scalar-relativistic Hartree-Fock gives a pair of neutral Be and I atoms in vacuum (lowest electronic state found, relative to the separated-atom limit) (remark: not checked against measurements) a V(r = 0.125 Å) of 9678.4 eV, a V(r = 0.15 Å) of 7072.1 eV, a V(r = 0.2 Å) of 4178.1 eV, a V(r = 0.25 Å) of 2636.6 eV, a V(r = 0.35 Å) of 1210.2 eV and a V(r = 0.4 Å) of 876.3 eV. scalar-relativistic ωB97M-V gives an isolated pair of neutral Li and Hg atoms (lowest electronic state found, relative to the separate atoms) (remark: not checked against measurements) a V(r = 0.125 Å) of 9862.5 eV, a V(r = 0.15 Å) of 6999.1 eV, a V(r = 0.2 Å) of 3879.5 eV, a V(r = 0.25 Å) of 2390.0 eV, a V(r = 0.3 Å) of 1580.5 eV and a V(r = 0.35 Å) of 1086.4 eV. scalar-relativistic LDA predicts that a pair of neutral He and Pd atoms in vacuum (lowest electronic state found, relative to the separated-atom limit) (remark: not checked against measurements) has a V(r = 1.3 Å) of 1.941 eV, a V(r = 1.4 Å) of 0.812 eV, a V(r = 1.5 Å) of 0.202 eV, a V(r = 1.6 Å) of -0.104 eV, a V(r = 1.8 Å) of -0.277 eV and a V(r = 2 Å) of -0.243 eV. scalar-relativistic CCSD(T) predicts that a pair of neutral Zr and Cs atoms in vacuum (lowest electronic state found, relative to the separated-atom limit) (remark: not checked against measurements) has a V(r = 3 Å) of -0.219 eV. scalar-relativistic PBE0 predicts that a pair of neutral Cl and Rh atoms in vacuum (lowest electronic state found, relative to the separated-atom limit) (remark: not checked against measurements) has a V(r = 1.2 Å) of 38.93 eV, a V(r = 1.3 Å) of 23.47 eV, a V(r = 1.4 Å) of 13.56 eV, a V(r = 1.5 Å) of 7.135 eV, a V(r = 1.6 Å) of 2.973 eV and a V(r = 1.8 Å) of -1.361 eV. scalar-relativistic MP2 predicts that a pair of neutral O and Na atoms in vacuum (lowest electronic state found, relative to the separated-atom limit) (remark: not checked against measurements) has a V(r = 0.3 Å) of 946.8 eV, a V(r = 0.35 Å) of 657.3 eV, a V(r = 0.4 Å) of 463.3 eV, a V(r = 0.45 Å) of 331.1 eV, a V(r = 0.5 Å) of 239.7 eV and a V(r = 0.6 Å) of 131.1 eV. scalar-relativistic CCSD(T) gives a pair of neutral N and Pd atoms in vacuum (lowest electronic state found, relative to the separated-atom limit) (remark: not checked against measurements) a V(r = 1.6 Å) of -1.320 eV. scalar-relativistic Hartree-Fock predicts that a pair of neutral Na and Pb atoms in vacuum (lowest electronic state found, relative to the separated-atom limit) (remark: not checked against measurements; lacks spin-orbit coupling, which matters here) has a V(r = 0.9 Å) of 190.0 eV, a V(r = 1 Å) of 123.1 eV, a V(r = 1.1 Å) of 79.50 eV, a V(r = 1.2 Å) of 52.09 eV, a V(r = 1.3 Å) of 34.79 eV and a V(r = 1.4 Å) of 23.71 eV. scalar-relativistic LDA gives a pair of neutral He and Sr atoms in vacuum (lowest electronic state found, relative to the separated-atom limit) (remark: not checked against measurements) a V(r = 0.07 Å) of 9114.8 eV, a V(r = 0.1 Å) of 5340.3 eV, a V(r = 0.125 Å) of 3712.1 eV, a V(r = 0.15 Å) of 2694.0 eV, a V(r = 0.2 Å) of 1555.0 eV and a V(r = 0.25 Å) of 991.1 eV. scalar-relativistic MP2 predicts that an isolated pair of neutral Ge and Re atoms (lowest electronic state found, relative to the separate atoms) (remark: not checked against measurements) has a V(r = 0.9 Å) of 287.0 eV. scalar-relativistic r2SCAN gives a pair of neutral Cr and Pt atoms in vacuum (lowest electronic state found, relative to the separated-atom limit) (remark: not checked against measurements) a V(r = 0.3 Å) of 10340.7 eV, a V(r = 0.35 Å) of 6881.7 eV, a V(r = 0.4 Å) of 4679.7 eV, a V(r = 0.45 Å) of 3278.1 eV, a V(r = 0.5 Å) of 2362.7 eV and a V(r = 0.6 Å) of 1292.7 eV. scalar-relativistic PBE0 predicts that a pair of neutral Cr and Ta atoms in vacuum (lowest electronic state found, relative to the separated-atom limit) (remark: not checked against measurements; lacks spin-orbit coupling, which matters here) has a V(r = 1 Å) of 119.6 eV, a V(r = 1.1 Å) of 69.45 eV, a V(r = 1.2 Å) of 39.57 eV, a V(r = 1.3 Å) of 21.70 eV, a V(r = 1.4 Å) of 11.29 eV and a V(r = 1.5 Å) of 5.560 eV. scalar-relativistic Hartree-Fock gives a pair of neutral Cl and Ru atoms in vacuum (lowest electronic state found, relative to the separated-atom limit) (remark: not checked against measurements) a V(r = 0.6 Å) of 784.5 eV, a V(r = 0.7 Å) of 478.0 eV, a V(r = 0.8 Å) of 296.0 eV, a V(r = 0.9 Å) of 179.7 eV, a V(r = 1 Å) of 110.5 eV and a V(r = 1.1 Å) of 69.53 eV. scalar-relativistic MP2 gives a pair of neutral N and Ne atoms in vacuum (lowest electronic state found, relative to the separated-atom limit) (remark: not checked against measurements) a V(r = 0.07 Å) of 9171.2 eV, a V(r = 0.1 Å) of 5468.1 eV, a V(r = 0.125 Å) of 3836.9 eV, a V(r = 0.15 Å) of 2817.8 eV, a V(r = 0.2 Å) of 1684.1 eV and a V(r = 0.25 Å) of 1114.0 eV. scalar-relativistic PBE0 gives an isolated pair of neutral Li and Sc atoms (lowest electronic state found, relative to the separate atoms) (remark: not checked against measurements) a V(r = 0.07 Å) of 8111.4 eV, a V(r = 0.1 Å) of 4818.3 eV, a V(r = 0.125 Å) of 3404.0 eV, a V(r = 0.15 Å) of 2534.2 eV, a V(r = 0.2 Å) of 1547.0 eV and a V(r = 0.25 Å) of 1009.5 eV. scalar-relativistic CCSD(T) gives an isolated pair of neutral Ne and Mn atoms (lowest electronic state found, relative to the separate atoms) (remark: not checked against measurements) a V(r = 0.9 Å) of 72.73 eV, a V(r = 1 Å) of 47.71 eV, a V(r = 1.1 Å) of 30.83 eV, a V(r = 1.2 Å) of 20.10 eV, a V(r = 1.3 Å) of 13.10 eV and a V(r = 1.4 Å) of 8.423 eV.